Computed values

With rev-vdW-DF2, we obtain for scission of surface-bound Mo(C6H6)2 into surface-bound Mo(C6H6) and C6H6 on Mo(110) predosed with O to 4.6 atoms/nm² (surface cell area 1.75 nm²) (remark: this method missed its lab check on clean surfaces' barriers; the path may rise further; only an estimate, as no saddle converged) a forward barrier Ea,fwd, referenced to the adsorbed reactant of 0.78 eV.
With rev-vdW-DF2, we obtain for the reaction Cu(dmap)2* → Cu(CH3N(CH3)CH2C(CH3)O)(dmap)* + H* on Al-terminated θ-CuAl2(001) (dmap: 1-dimethylamino-2-propoxide) (remark: this method missed its lab check; a bond is so stretched that an adsorbate may be little more than its pieces; the barrier may be too low, as DFT didn't follow the whole path; the barrier may be far too high, as the path may not begin at the reactant's lowest pose) a forward barrier Ea,fwd, referenced to the adsorbed reactant of 1.51 eV.
With optB88-vdW//rev-vdW-DF2, we obtain for SiHI3_ads → SiHI2_ads + I_ads on silicon-terminated Mo5Si3(110) (remark: the same calculation in rev-vdW-DF2 missed its lab check; it probably has a faster way to split; DFT didn't follow the whole path) a forward barrier Ea,fwd, referenced to the adsorbed reactant of 0.14 eV and a TS energy vs. gas-phase reactant of -0.78 eV.
Calculations on CH3C(CH2)NH2_ads → CH2C(CH2)NH2_ads + H_ads on aluminum-terminated NiAl(100) with optB88-vdW//rev-vdW-DF2 (remark: the same calculation in rev-vdW-DF2 missed its lab check; a much lower path may exist) yield a forward barrier Ea,fwd, referenced to the adsorbed reactant of 1.35 eV and a TS energy vs. gas-phase reactant of -1.30 eV.